DFT results

wurtzite InN, Fe at an interstitial site, q = +2, S = 4/2, n_def = 1×10²⁰ cm⁻³, without phonon–carrier scattering, orientational average | r²SCAN + T-matrix and Boltzmann transport (remark: this method missed its lab check on dopants that give free carriers; the defect's scattering is probably a little low; leaves out scattering by the defect's spin or reorientation) | phonon heat conductivity at a temperature of 200 K 75.3 W/(m K) | phonon heat conductivity at a temperature of 400 K 40.6 W/(m K) | phonon heat conductivity at a temperature of 600 K 28.7 W/(m K)
singly coordinated O bonded to one Al near the a-Al₂O₃/monolayer WSe₂ interface, 1.1 Å into the amorphous Al2O3 from interface 2, total charge 0, reaction: O-H + H′2 → O-H′ + HH′ | HISS (remark: one path at one site in one model; not checked against measurements) | forward barrier height 1.84 eV | activation energy for the reverse reaction, Ea,r 1.84 eV | energy of the final state relative to the initial state 0.00 eV
Zn2SnO4 (P4122), Zr on Zn's site, on the 4a site with 6 O neighbours at a mean 2.13 Å, with the pure elements as reservoirs | r²SCAN with HSE06 band edges (remark: not checked against measurements) | formation energy with the Fermi level at midgap -6.21 eV | energetically most favorable charge state, Fermi level halfway between VBM and CBM 2 e
second intermediate formed when F⁻ cleaves the Si–N bond of the silicon nitride cluster model SiF₃–NHSi(OH)₃ in water, 3 further explicit waters, etchant at 1 mol/L, associative path; at this point: adduct | B3LYP-D4/C-PCM | Si(central)–N(leaving) bond length 1.785 Å | length of the new Si-O bond 1.977 Å | bond angle between the newly attached and departing groups 90 deg